Relaxed structures from a DFT study of interstitial Mo in BiSbTe3 (P2/m)

They can include metastable forms and reference structures, such as a clean host or a free molecule. Learned potentials proposed many of the starting structures, and made any amorphous part.

A periodic cell (Bi10MoSb10Te30, charge +4), relaxed in r2SCAN+rVV10 with forces of up to 0.22 eV/Å left:
51
Lattice="-7.5259 8.6777 0.0044 5.0161 4.3389 10.3884 2.5098 8.6777 -10.3928" pbc="T T T"
Sb 1.192 10.678 -8.479
Bi -2.508 13.13 -8.181
Te 0.038 8.668 -6.69
Te 0.121 12.884 -6.72
Te -3.758 15.324 -6.519
Te 3.836 10.757 -6.443
Mo -1.903 17.382 -5.621
Te -1.346 15.358 -3.872
Te -1.313 19.442 -3.858
Te -1.194 6.521 -3.778
Te -1.277 10.808 -3.757
Te -5.198 12.967 -3.698
Te 2.276 13.095 -3.71
Te 2.429 8.703 -3.609
Sb 1.167 15.301 -2.188
Sb -6.364 10.699 -2.133
Sb 1.229 6.501 -1.967
Bi -2.497 8.608 -1.998
Sb 1.113 10.881 -2.028
Bi -2.686 12.894 -2.021
Bi 4.837 13.135 -1.928
Bi -2.585 17.392 -1.805
Te -3.756 10.886 -0.061
Te 7.376 12.939 -0.12
Te 0.032 4.329 0.028
Te 3.714 6.467 0.046
Te -0.029 8.661 -0.003
Te -0.016 13.064 0.016
Te 3.778 15.192 0.005
Te -3.799 6.484 0.059
Te 3.718 10.879 0.105
Te -0.005 17.353 0.1
Sb -1.191 6.248 1.855
Bi -5.136 8.692 1.914
Sb 6.107 10.853 1.891
Sb -1.15 11.101 1.876
Bi 2.627 4.324 2.143
Bi 2.406 8.635 2.074
Bi 2.429 13.114 2.142
Sb -1.237 15.308 2.056
Te 5.044 8.708 3.707
Te 1.176 6.409 3.755
Te -2.104 8.696 3.778
Te 1.179 10.875 3.755
Te -2.367 13.035 3.752
Te 1.165 15.252 3.852
Te 3.722 6.491 6.612
Te -0.035 8.678 6.62
Te -0.116 12.938 6.673
Sb -1.318 10.713 8.283
Bi 2.625 8.721 8.371

A periodic cell (Bi10MoSb10Te30, charge +4, atomic moments summing to 1.9 μB), relaxed in r2SCAN+rVV10 with forces of up to 0.12 eV/Å left:
51
Lattice="-7.5259 8.6777 0.0044 5.0161 4.3389 10.3884 2.5098 8.6777 -10.3928" pbc="T T T"
Sb 1.2 10.736 -8.424
Bi -2.453 13.035 -8.291
Te 0.05 8.664 -6.683
Te 0.135 12.913 -6.69
Te 3.743 10.786 -6.589
Te -3.76 15.25 -6.603
Mo -2.471 17.378 -5.193
Te -1.171 6.515 -3.801
Te -1.217 10.883 -3.765
Te -1.273 15.227 -3.791
Te -1.289 19.496 -3.754
Te 2.567 8.694 -3.697
Te -5.153 12.976 -3.741
Te 2.344 13.119 -3.722
Bi -2.44 8.652 -2.062
Sb -6.308 10.727 -2.138
Sb 1.226 15.306 -2.08
Sb 1.246 6.422 -1.99
Sb 1.17 10.952 -1.998
Bi -2.622 12.972 -2.028
Bi 4.896 13.048 -2.029
Bi -2.537 17.345 -1.776
Te -3.779 6.473 -0.059
Te -3.763 10.877 -0.055
Te 7.454 12.993 -0.061
Te 0.003 4.396 0.007
Te -0.009 8.677 -0.02
Te -0.015 12.964 -0.014
Te 3.76 15.2 0.009
Te 3.728 6.471 0.051
Te 3.752 10.871 0.075
Te 0.036 17.373 0.061
Bi -5.029 8.66 1.806
Sb 6.185 10.906 1.932
Sb -1.222 6.364 1.96
Sb -1.261 10.968 1.973
Bi 2.576 4.332 2.093
Bi 2.404 8.672 2.08
Bi 2.415 13.055 2.106
Sb -1.251 15.3 2.105
Te -2.582 8.672 3.698
Te 5.058 8.709 3.717
Te -2.387 13.049 3.745
Te 1.172 6.452 3.767
Te 1.15 10.847 3.787
Te 1.203 15.235 3.826
Te 3.766 6.459 6.566
Te -0.077 8.704 6.634
Te -0.077 12.971 6.656
Bi 2.584 8.656 8.287
Sb -1.231 10.772 8.39

A periodic cell (Bi10MoSb10Te30, charge +2, atomic moments summing to 1.7 μB), relaxed in r2SCAN+rVV10 with forces of up to 0.15 eV/Å left:
51
Lattice="-7.5259 8.6777 0.0044 5.0161 4.3389 10.3884 2.5098 8.6777 -10.3928" pbc="T T T"
Sb 1.266 10.762 -8.385
Bi -2.456 13.028 -8.334
Te 0.096 8.688 -6.685
Te 0.129 12.936 -6.713
Te 3.716 10.946 -6.51
Te -3.822 15.071 -6.538
Mo -2.487 17.352 -5.446
Te -1.177 6.507 -3.801
Te 2.578 8.67 -3.753
Te -1.194 10.86 -3.767
Te -1.281 15.296 -3.777
Te -1.286 19.452 -3.766
Te -5.16 12.92 -3.708
Te 2.348 13.144 -3.695
Sb -6.334 10.741 -2.077
Sb 1.254 6.401 -2.014
Bi -2.434 8.651 -2.045
Sb 1.219 10.975 -2.002
Bi -2.596 12.927 -2.019
Bi 4.972 13.056 -2.003
Sb 1.277 15.305 -2.047
Bi -2.516 17.362 -1.862
Te -3.734 10.882 -0.056
Te 0.018 4.397 -0.02
Te -3.78 6.491 -0.049
Te 0.005 8.664 -0.026
Te 0.014 12.955 -0.044
Te 7.477 12.974 -0.033
Te -3.775 15.137 0.032
Te 3.774 15.187 -0.04
Te 3.766 10.873 0.056
Te 0.021 17.374 0.07
Sb -1.201 6.404 1.934
Sb 6.266 10.892 1.939
Sb -1.222 10.95 1.922
Bi 2.595 4.377 2.028
Bi 2.461 8.69 2.017
Bi -4.999 8.72 2.054
Bi 2.475 13.033 2.061
Sb -1.229 15.263 2.074
Te 1.193 6.486 3.725
Te -2.414 8.68 3.713
Te 5.086 8.662 3.687
Te -2.387 13.015 3.711
Te 1.2 10.855 3.752
Te 1.222 15.197 3.787
Te 3.78 6.47 6.59
Te -0.048 8.703 6.669
Te -0.091 12.985 6.7
Bi 2.56 8.693 8.344
Sb -1.222 10.792 8.437

A periodic cell (Bi10MoSb10Te30, charge +2, atomic moments summing to 3.2 μB), relaxed in r2SCAN+rVV10 with forces of up to 0.13 eV/Å left:
51
Lattice="-7.5259 8.6777 0.0044 5.0161 4.3389 10.3884 2.5098 8.6777 -10.3928" pbc="T T T"
Sb 1.198 10.796 -8.463
Bi -2.447 13.031 -8.363
Te 0.079 8.713 -6.694
Te 3.747 10.81 -6.693
Te 0.125 12.948 -6.721
Te -3.772 15.224 -6.661
Mo -2.515 17.366 -5.21
Te -1.185 6.53 -3.8
Te -1.197 10.882 -3.778
Te 2.533 8.698 -3.695
Te -5.137 12.997 -3.725
Te 2.369 13.115 -3.701
Te -1.261 15.253 -3.726
Sb -6.307 10.778 -2.081
Bi -2.572 12.995 -2.071
Bi 4.938 13.036 -2.051
Sb 1.242 6.428 -1.987
Bi -2.446 8.686 -2.049
Sb 1.196 10.978 -1.982
Sb 1.295 15.269 -1.963
Bi -2.516 17.362 -1.813
Te -3.763 6.488 -0.08
Te 7.465 13.005 -0.077
Te 0.003 4.411 -0.012
Te 3.752 6.494 0.013
Te -0.005 8.691 -0.016
Te -3.766 10.893 -0.042
Te -0.017 12.968 -0.012
Te 3.754 15.198 -0.017
Te 0.043 17.395 0.042
Te 3.747 10.899 0.054
Bi -5.027 8.706 1.794
Sb -1.218 6.407 1.945
Sb 6.203 10.929 1.933
Bi 2.558 4.392 2.048
Bi 2.43 8.698 2.028
Sb -1.259 10.963 1.956
Sb -1.237 15.284 2.05
Bi 2.442 13.048 2.086
Te 1.179 6.502 3.747
Te -2.55 8.684 3.671
Te 5.088 8.704 3.667
Te -2.401 13.063 3.706
Te 1.166 10.853 3.772
Te 1.209 15.24 3.783
Te 3.787 6.482 6.577
Te -3.778 10.839 6.638
Te -0.096 8.671 6.665
Te -0.088 13.017 6.686
Bi 2.559 8.677 8.283
Sb -1.21 10.796 8.414

A periodic cell (Bi10MoSb10Te30), relaxed in r2SCAN+rVV10 with forces of up to 0.12 eV/Å left:
51
Lattice="-7.5259 8.6777 0.0044 5.0161 4.3389 10.3884 2.5098 8.6777 -10.3928" pbc="T T T"
Te 2.502 8.696 -10.364
Sb 1.237 10.796 -8.452
Bi -2.509 13.034 -8.334
Te 0.098 8.649 -6.747
Te 0.097 12.982 -6.714
Te 3.68 10.848 -6.649
Te -3.813 15.144 -6.628
Te -1.246 10.815 -3.773
Te -1.301 15.024 -3.804
Te -1.104 6.559 -3.73
Te 2.449 8.67 -3.713
Te 2.441 12.966 -3.727
Te -5.157 13.071 -3.655
Bi -2.551 8.629 -2.099
Bi -2.451 17.234 -2.08
Sb 1.267 10.79 -2.009
Bi -2.571 12.937 -2.03
Bi 5.088 13.076 -2.043
Sb 1.174 14.975 -2.05
Sb 1.246 6.609 -1.909
Sb -6.33 10.998 -1.889
Te -0.029 4.325 -0.079
Te 3.776 10.826 -0.058
Te 0.061 13.09 -0.115
Te 3.761 15.158 -0.121
Te -3.785 6.511 0.038
Te -0.068 8.732 0.01
Te -3.716 15.2 -0.01
Te -0.004 17.289 0.022
Te -3.761 10.828 0.103
Sb 6.299 10.847 1.925
Bi 2.466 4.305 2.04
Bi 2.479 8.669 1.977
Bi 2.512 13.038 1.994
Sb -1.185 15.279 1.994
Sb -1.248 6.558 2.099
Bi -4.951 8.692 2.119
Sb -1.205 11.092 2.144
Te 5.098 8.67 3.641
Te 1.191 6.525 3.771
Te -2.537 13.152 3.837
Te 1.215 15.151 3.787
Te 1.498 10.836 3.895
Te -2.487 8.485 3.988
Mo -1.182 10.787 4.744
Te -3.593 10.798 6.54
Te 3.804 6.6 6.638
Te -0.168 8.893 6.584
Te -0.229 12.848 6.635
Bi 2.488 8.743 8.28
Sb -1.287 10.838 8.522

A periodic cell (Bi10MoSb10Te30, charge +1, atomic moments summing to 0.9 μB), relaxed in r2SCAN+rVV10 with forces of up to 0.15 eV/Å left:
51
Lattice="-7.5259 8.6777 0.0044 5.0161 4.3389 10.3884 2.5098 8.6777 -10.3928" pbc="T T T"
Te 2.514 8.699 -10.352
Sb 1.232 10.805 -8.416
Bi -2.507 13.045 -8.319
Te 0.088 8.651 -6.728
Te 0.093 12.987 -6.699
Te 3.689 10.838 -6.637
Te -3.816 15.155 -6.63
Te -1.135 6.554 -3.753
Te -1.243 10.812 -3.772
Te -1.289 15.029 -3.788
Te 2.451 8.68 -3.716
Te 2.442 12.975 -3.726
Te -5.148 13.06 -3.662
Bi -2.519 8.627 -2.072
Bi 5.063 13.083 -2.05
Bi -2.465 17.234 -2.069
Sb 1.278 10.797 -2.005
Bi -2.559 12.922 -2.042
Sb 1.17 14.992 -2.042
Sb 1.261 6.595 -1.929
Sb -6.336 10.992 -1.893
Te -0.013 4.325 -0.074
Te 0.065 13.104 -0.119
Te 3.784 15.156 -0.098
Te -3.772 6.503 0.035
Te -0.058 8.719 0.012
Te 3.772 10.829 -0.049
Te -3.747 15.2 -0.012
Te -0.007 17.297 0.031
Te -3.75 10.824 0.092
Sb 6.284 10.849 1.937
Bi 2.44 4.284 2.025
Bi 2.498 8.625 1.968
Bi 2.519 13.083 1.985
Sb -1.16 15.295 1.995
Sb -1.243 6.559 2.078
Bi -4.977 8.692 2.081
Sb -1.174 11.092 2.104
Te 5.095 8.667 3.65
Te 1.196 6.502 3.766
Te 1.416 10.842 3.813
Te -2.523 13.139 3.792
Te 1.213 15.17 3.796
Te -2.49 8.458 3.98
Mo -1.219 10.8 4.781
Te 3.804 6.59 6.624
Te -0.178 8.877 6.616
Te -3.589 10.797 6.563
Te -0.204 12.862 6.675
Bi 2.493 8.747 8.252
Sb -1.277 10.85 8.546

A periodic cell (Bi10MoSb10Te30, charge +1, atomic moments summing to 2.4 μB), relaxed in r2SCAN+rVV10 with forces of up to 0.13 eV/Å left:
51
Lattice="-7.5259 8.6777 0.0044 5.0161 4.3389 10.3884 2.5098 8.6777 -10.3928" pbc="T T T"
Te 2.513 8.699 -10.362
Sb 1.251 10.829 -8.376
Bi -2.5 13.061 -8.323
Te 0.077 8.66 -6.723
Te 0.1 12.984 -6.69
Te 3.714 10.85 -6.618
Te -3.815 15.163 -6.622
Te -1.15 6.524 -3.771
Te -1.229 10.811 -3.768
Te -1.258 15.05 -3.771
Te 2.438 8.682 -3.703
Te -5.131 13.03 -3.684
Te 2.427 12.98 -3.708
Bi -2.494 8.627 -2.053
Bi -2.551 12.924 -2.057
Bi -2.477 17.237 -2.052
Sb 1.261 10.806 -1.983
Bi 5.034 13.099 -2.035
Sb 1.182 15.012 -2.028
Sb 1.255 6.571 -1.945
Sb -6.331 10.955 -1.922
Te -0.013 4.315 -0.061
Te 0.033 13.072 -0.071
Te 3.778 15.148 -0.051
Te -3.772 6.51 0.032
Te -0.024 8.665 -0.026
Te -3.792 10.813 0.032
Te 3.772 10.829 -0.034
Te -3.749 15.203 0.001
Te 0.001 17.316 0.023
Bi 2.511 8.631 1.949
Sb 6.282 10.868 1.949
Bi 2.428 4.3 1.989
Bi -5.032 8.699 2.047
Bi 2.511 13.105 1.953
Sb -1.164 15.317 2.006
Sb -1.194 6.558 2.067
Sb -1.243 11.033 2.076
Te 5.099 8.68 3.656
Te -2.471 13.102 3.724
Te 1.218 6.501 3.764
Te 1.375 10.864 3.799
Te 1.223 15.19 3.782
Te -2.48 8.465 3.872
Mo -1.231 10.795 4.874
Te 3.786 6.565 6.618
Te -3.634 10.816 6.596
Te -0.149 8.834 6.653
Te -0.172 12.924 6.69
Bi 2.521 8.749 8.281
Sb -1.268 10.848 8.547

A periodic cell (Bi10MoSb10Te30, charge +2, atomic moments summing to 3.2 μB), relaxed in r2SCAN+rVV10 with forces of up to 0.11 eV/Å left:
51
Lattice="-7.5259 8.6777 0.0044 5.0161 4.3389 10.3884 2.5098 8.6777 -10.3928" pbc="T T T"
Sb 1.363 10.958 -8.359
Bi -2.474 12.932 -8.396
Te 0.121 8.615 -6.748
Te 0.095 13.014 -6.691
Te -3.844 15.21 -6.679
Te 3.745 10.911 -6.588
Mo 1.249 6.53 -5.166
Te -1.234 10.897 -3.752
Te -1.188 15.189 -3.787
Te -1.188 6.518 -3.691
Te 2.395 8.693 -3.659
Te 2.41 13.024 -3.7
Te -5.12 13.106 -3.613
Bi 5.017 12.95 -2.077
Bi -2.535 8.787 -1.966
Sb -6.369 10.757 -1.998
Sb 1.15 10.875 -1.991
Bi -2.444 13.105 -2
Sb 1.287 15.198 -2.034
Bi -2.432 17.32 -2.023
Sb 1.237 6.488 -1.77
Te 0.005 0.037 -0.035
Te -3.761 6.523 0.018
Te 3.78 6.548 0.04
Te 3.745 10.838 -0.032
Te -3.759 10.852 0.02
Te 0.005 13.033 0.022
Te 3.77 15.206 0.007
Te 0.013 17.341 -0.039
Te 0.007 4.34 0.051
Te -0.009 8.727 0.067
Sb 6.299 10.865 1.769
Sb -1.271 6.542 2.005
Bi -5.018 8.805 2.016
Sb -1.274 10.851 2.04
Bi 2.46 12.949 2.043
Sb -1.143 15.144 2
Bi 2.522 4.434 2.096
Bi 2.437 8.743 2.051
Te -2.447 8.675 3.72
Te 5.15 8.719 3.655
Te -2.396 13.037 3.724
Te 1.209 6.545 3.791
Te 1.185 10.87 3.814
Te 1.237 15.156 3.772
Te 3.797 6.481 6.607
Te -3.712 10.842 6.626
Te -0.053 8.708 6.7
Te -0.087 13.05 6.714
Bi 2.519 8.577 8.41
Sb -1.234 10.837 8.411

A periodic cell (Bi10MoSb10Te30, charge +4), relaxed in r2SCAN+rVV10 with forces of up to 0.17 eV/Å left:
51
Lattice="-7.5259 8.6777 0.0044 5.0161 4.3389 10.3884 2.5098 8.6777 -10.3928" pbc="T T T"
Sb 1.219 10.779 -8.434
Bi -2.479 13.131 -8.285
Te 0.187 12.949 -6.757
Te 0.073 8.688 -6.682
Te 3.688 10.841 -6.568
Te -3.76 15.252 -6.584
Te -1.46 19.491 -3.89
Te -1.179 6.525 -3.763
Te -1.179 10.877 -3.775
Te -1.232 15.209 -3.798
Te 2.44 8.712 -3.689
Te -5.117 13.028 -3.736
Te 2.417 13.055 -3.647
Sb 1.281 6.511 -2.065
Sb -6.341 10.773 -2.113
Bi -2.537 12.966 -2.092
Bi -2.456 8.695 -2.012
Sb 1.258 10.837 -1.987
Sb 1.094 15.06 -2.005
Bi 4.987 13.114 -1.921
Bi -2.573 17.246 -1.907
Te 0.052 4.348 0.05
Te -3.676 6.555 0.014
Te 0.036 8.653 -0.046
Te -3.731 10.879 -0.029
Te 3.779 10.885 0.038
Te 0.014 13.094 -0.046
Te 3.746 15.158 0.023
Te 3.768 6.545 0.067
Te -0.014 17.305 0.087
Sb -1.11 6.343 1.825
Sb -1.238 10.778 1.813
Sb 6.25 10.922 1.985
Sb -1.143 15.383 2.047
Bi 2.504 8.621 2.081
Bi -4.985 8.756 2.134
Bi 2.448 13.112 2.09
Bi 2.573 4.271 2.22
Te 5.129 8.768 3.702
Te 1.271 6.444 3.792
Te -2.298 8.802 3.765
Te 1.055 10.857 3.812
Te -2.269 12.806 3.784
Te 1.297 15.325 3.81
Mo -1.477 10.843 5.68
Te -0.046 13.124 6.549
Te 3.794 6.549 6.607
Te -0.072 8.661 6.59
Bi 2.583 8.766 8.374
Sb -1.192 10.706 8.452
Te -2.408 12.964 10.285

A periodic cell (Bi10MoSb10Te30, charge +2, atomic moments summing to 3.2 μB), relaxed in r2SCAN+rVV10 with forces of up to 0.18 eV/Å left:
51
Lattice="-7.5259 8.6777 0.0044 5.0161 4.3389 10.3884 2.5098 8.6777 -10.3928" pbc="T T T"
Te 2.513 8.704 -10.341
Sb 1.235 10.835 -8.363
Bi -2.492 13.104 -8.297
Te 0.07 8.665 -6.677
Te 0.115 13.02 -6.676
Te 3.698 10.859 -6.582
Te -3.799 15.222 -6.597
Te -1.186 6.503 -3.779
Te -1.192 10.837 -3.764
Te -1.215 15.163 -3.78
Te 2.458 8.694 -3.692
Te -5.111 13.016 -3.698
Te 2.428 13.035 -3.675
Bi -2.503 12.948 -2.07
Sb 1.288 6.512 -2.032
Bi -2.42 8.64 -2.007
Sb 1.286 10.832 -1.983
Sb -6.366 10.867 -1.994
Bi 4.996 13.108 -1.957
Sb 1.165 15.091 -2.006
Bi -2.501 17.249 -1.968
Te 0.016 4.352 0.032
Te -3.742 6.538 0.039
Te 3.773 6.529 0.016
Te 0.024 8.645 -0.042
Te -3.771 10.834 -0.024
Te 3.767 10.855 0.017
Te 0.011 13.045 -0.034
Te 3.768 15.179 0.016
Te 0.009 17.343 0.043
Sb -1.225 10.855 1.77
Sb -1.152 6.459 1.988
Bi 2.549 8.588 2.013
Sb 6.263 10.877 1.995
Bi 2.505 13.135 2.021
Sb -1.145 15.297 2.028
Bi 2.471 4.267 2.058
Bi -5.072 8.74 2.058
Te -2.362 12.924 3.646
Te -2.367 8.729 3.662
Te 5.119 8.667 3.704
Te 1.161 10.871 3.718
Te 1.235 6.469 3.774
Te 1.236 15.251 3.803
Mo -1.252 10.872 5.295
Te 3.789 6.545 6.645
Te -3.72 10.848 6.689
Te -0.098 13.046 6.724
Te -0.084 8.723 6.757
Bi 2.576 8.754 8.4
Sb -1.268 10.806 8.584

A periodic cell (Bi10MoSb10Te30, charge +3, atomic moments summing to 2.6 μB), relaxed in r2SCAN+rVV10 with forces of up to 0.11 eV/Å left:
51
Lattice="-7.5259 8.6777 0.0044 5.0161 4.3389 10.3884 2.5098 8.6777 -10.3928" pbc="T T T"
Te 2.491 8.725 -10.317
Sb 1.219 10.845 -8.348
Bi -2.475 13.117 -8.281
Te 0.057 8.674 -6.666
Te 0.126 13.038 -6.656
Te 3.683 10.849 -6.58
Te -3.802 15.223 -6.591
Te -1.158 6.511 -3.784
Te -1.196 10.822 -3.773
Te -1.235 15.147 -3.781
Te 2.471 8.692 -3.701
Te -5.123 13.002 -3.71
Te 2.42 13.034 -3.674
Bi -2.522 12.929 -2.085
Sb 1.31 6.518 -2.023
Bi -2.395 8.637 -2.014
Sb 1.299 10.82 -1.998
Sb -6.39 10.919 -1.981
Bi 4.978 13.125 -1.977
Sb 1.111 15.055 -1.973
Bi -2.501 17.243 -1.97
Te 0.037 8.636 -0.055
Te 0.023 13.067 -0.059
Te 0.012 4.341 0.014
Te -3.776 10.828 -0.029
Te 3.772 10.852 0.012
Te -3.755 15.189 0.015
Te 3.774 15.194 0.014
Te -3.735 6.539 0.057
Te -0.007 17.318 0.084
Sb -1.227 10.826 1.768
Sb -1.116 6.444 2.014
Bi 2.566 8.578 2.005
Bi -5.114 8.73 2.044
Sb 6.242 10.886 2.022
Bi 2.517 13.143 2.001
Sb -1.092 15.334 1.997
Bi 2.486 4.239 2.069
Te -2.351 8.742 3.623
Te -2.356 12.909 3.632
Te 5.122 8.667 3.7
Te 1.168 10.856 3.698
Te 1.268 6.459 3.785
Te 1.25 15.243 3.807
Mo -1.248 10.851 5.226
Te 3.772 6.563 6.63
Te -3.678 10.849 6.712
Te -0.123 8.78 6.781
Te -0.141 12.973 6.786
Bi 2.557 8.786 8.358
Sb -1.262 10.876 8.627

A periodic cell (Bi10MoSb10Te30, charge +2, atomic moments summing to 3.2 μB), relaxed in r2SCAN+rVV10 with forces of up to 0.17 eV/Å left:
51
Lattice="-7.5259 8.6777 0.0044 5.0161 4.3389 10.3884 2.5098 8.6777 -10.3928" pbc="T T T"
Sb 1.296 10.862 -8.625
Bi -2.537 12.952 -8.329
Te 0.148 8.734 -6.737
Te 3.684 10.871 -6.676
Te 0.152 12.933 -6.749
Te -3.766 15.159 -6.61
Mo 1.269 10.876 -5.108
Te -1.209 6.487 -3.78
Te -1.195 10.849 -3.704
Te -5.081 13.041 -3.67
Te 2.419 13.048 -3.661
Te -1.222 15.234 -3.745
Te 2.44 8.741 -3.632
Sb 1.174 6.417 -2.013
Bi -2.487 8.577 -1.968
Sb -6.234 10.832 -1.98
Bi 5.114 12.986 -2.014
Bi -2.518 13.113 -1.958
Sb 1.16 15.222 -1.992
Bi -2.426 17.442 -1.988
Sb 1.256 10.818 -1.805
Te 0.02 4.374 -0.035
Te -3.745 6.535 0.023
Te 0.022 8.668 0.043
Te -3.749 10.859 0.019
Te 3.796 10.884 0.036
Te -3.747 15.189 0.017
Te 3.76 15.18 -0.031
Te 0.023 17.375 0.028
Te 0.009 13.054 0.055
Bi 2.52 4.465 2.02
Sb -1.136 6.626 2.023
Bi -4.969 8.596 2.016
Sb 6.387 10.81 1.998
Sb -1.25 10.88 1.998
Bi 2.454 13.081 2.047
Sb -1.262 15.184 2.029
Bi 2.536 8.769 2.092
Te -2.4 8.675 3.702
Te 5.141 8.69 3.716
Te -2.425 13.008 3.718
Te 1.248 6.576 3.802
Te 1.227 10.883 3.785
Te 1.198 15.2 3.808
Te 3.828 6.5 6.623
Te -3.683 10.846 6.616
Te -0.09 8.685 6.692
Te -0.042 13.037 6.698
Bi 2.522 8.616 8.319
Sb -1.213 10.86 8.359
Te -2.479 12.994 10.353

A periodic cell (Bi10MoSb10Te30, atomic moments summing to 1.6 μB), relaxed in r2SCAN+rVV10 with forces of up to 0.14 eV/Å left:
51
Lattice="-7.5259 8.6777 0.0044 5.0161 4.3389 10.3884 2.5098 8.6777 -10.3928" pbc="T T T"
Sb 1.243 10.806 -8.415
Bi -2.509 13.035 -8.342
Te 0.085 8.648 -6.732
Te 0.099 12.986 -6.718
Te 3.708 10.84 -6.619
Te -3.812 15.149 -6.624
Te -1.147 6.549 -3.753
Te -1.231 10.823 -3.761
Te -1.262 15.042 -3.78
Te 2.441 8.687 -3.707
Te -5.129 13.048 -3.676
Te 2.448 12.989 -3.717
Bi -2.533 8.636 -2.058
Bi 5.076 13.079 -2.06
Bi -2.468 17.237 -2.069
Sb 1.262 10.808 -1.985
Bi -2.55 12.934 -2.035
Sb 1.199 15.01 -2.047
Sb 1.245 6.591 -1.93
Sb -6.317 10.968 -1.911
Te -0.022 4.32 -0.075
Te 0.061 13.102 -0.09
Te 3.787 15.144 -0.072
Te 0.017 0.024 0.034
Te -3.769 6.508 0.033
Te -0.038 8.698 -0.024
Te 3.779 10.832 -0.043
Te -3.74 15.2 0.002
Te -0.005 17.308 0.027
Te -3.764 10.823 0.071
Sb 6.293 10.856 1.93
Bi 2.409 4.303 2.01
Bi 2.49 8.63 1.956
Bi 2.498 13.075 1.997
Sb -1.194 15.281 2.032
Sb -1.245 6.563 2.057
Bi -4.974 8.694 2.091
Sb -1.209 11.095 2.088
Te 5.09 8.685 3.656
Te 1.188 6.514 3.767
Te 1.403 10.83 3.817
Te -2.526 13.127 3.78
Te 1.209 15.166 3.805
Te -2.478 8.462 3.982
Mo -1.228 10.798 4.799
Te 3.815 6.575 6.605
Te -0.177 8.877 6.603
Te -3.598 10.786 6.554
Te -0.2 12.889 6.688
Bi 2.507 8.733 8.259
Sb -1.28 10.827 8.54

A periodic cell (Bi10MoSb10Te30, charge +2, atomic moments summing to 3.2 μB), relaxed in r2SCAN+rVV10 with forces of up to 0.14 eV/Å left:
51
Lattice="-7.5259 8.6777 0.0044 5.0161 4.3389 10.3884 2.5098 8.6777 -10.3928" pbc="T T T"
Te 2.493 8.712 -10.346
Sb 1.229 10.848 -8.35
Bi -2.508 13.093 -8.308
Te 0.059 8.665 -6.69
Te 0.106 13.021 -6.687
Te 3.703 10.859 -6.607
Te -3.815 15.209 -6.612
Te -1.181 6.496 -3.807
Te -1.205 10.82 -3.781
Te -1.23 15.13 -3.791
Te 2.448 8.7 -3.711
Te -5.121 13.012 -3.709
Te 2.415 13.036 -3.694
Bi -2.516 12.933 -2.08
Sb 1.284 6.513 -2.036
Bi -2.434 8.62 -2.044
Sb 1.273 10.827 -1.996
Sb -6.37 10.883 -1.986
Bi 4.983 13.113 -1.999
Sb 1.152 15.089 -2.02
Bi -2.502 17.243 -2.012
Te -0.003 4.33 -0.022
Te -3.746 6.524 0.038
Te 3.764 6.519 -0.014
Te 0.011 8.65 -0.049
Te -3.777 10.812 -0.032
Te 3.766 10.845 -0.01
Te -0.005 13.033 -0.033
Te 3.76 15.173 -0.01
Te -0.008 17.331 0.044
Sb -1.225 10.877 1.796
Bi 2.453 4.26 1.995
Sb -1.142 6.484 1.991
Bi 2.54 8.587 1.968
Bi -5.089 8.722 2.027
Sb 6.249 10.869 1.993
Bi 2.508 13.13 1.981
Sb -1.155 15.281 2.015
Te -2.414 12.956 3.634
Te 1.244 6.47 3.748
Te -2.398 8.659 3.665
Te 5.104 8.66 3.681
Te 1.2 10.853 3.703
Te 1.22 15.215 3.786
Mo -1.258 10.828 5.129
Te 3.784 6.543 6.62
Te -3.67 10.836 6.686
Te -0.133 12.967 6.741
Te -0.133 8.765 6.756
Bi 2.556 8.749 8.341
Sb -1.281 10.839 8.634

A periodic cell (Bi10MoSb10Te30, charge +3, atomic moments summing to 2.5 μB), relaxed in r2SCAN+rVV10 with forces of up to 0.14 eV/Å left:
51
Lattice="-7.5259 8.6777 0.0044 5.0161 4.3389 10.3884 2.5098 8.6777 -10.3928" pbc="T T T"
Sb 1.231 10.746 -8.412
Bi -2.425 13.007 -8.368
Te 0.065 8.684 -6.688
Te 3.762 10.818 -6.653
Te 0.143 12.928 -6.715
Te -3.752 15.247 -6.692
Mo -2.515 17.37 -5.209
Te -1.179 6.525 -3.804
Te -1.205 10.897 -3.771
Te -1.269 15.248 -3.768
Te 2.545 8.695 -3.682
Te -5.155 12.993 -3.731
Te 2.348 13.135 -3.704
Te -1.282 19.495 -3.727
Bi -2.434 8.683 -2.064
Sb -6.316 10.764 -2.09
Bi -2.62 12.989 -2.051
Sb 1.228 6.41 -1.98
Sb 1.179 10.994 -1.987
Bi 4.915 13.056 -2.05
Sb 1.263 15.315 -2.009
Bi -2.531 17.376 -1.793
Te -3.764 6.497 -0.081
Te -3.75 10.904 -0.065
Te 7.462 13.006 -0.08
Te 0 4.402 -0.009
Te 3.732 6.481 0.039
Te -0.006 8.692 -0.016
Te -0.015 12.982 -0.018
Te 3.756 15.2 -0.017
Te 0.048 17.396 0.045
Te 3.745 10.891 0.053
Bi -5.012 8.688 1.77
Sb 6.191 10.917 1.929
Bi 2.604 4.395 2.027
Sb -1.198 6.389 1.952
Bi 2.418 8.703 2.039
Sb -1.247 10.978 1.951
Bi 2.424 13.048 2.077
Sb -1.225 15.299 2.062
Te 1.184 6.486 3.741
Te -2.562 8.688 3.657
Te 5.087 8.708 3.675
Te -2.386 13.072 3.712
Te 1.158 10.859 3.775
Te 1.221 15.245 3.788
Te 3.777 6.476 6.575
Te -0.084 8.698 6.656
Te -0.087 13.014 6.682
Bi 2.575 8.676 8.285
Sb -1.195 10.807 8.422
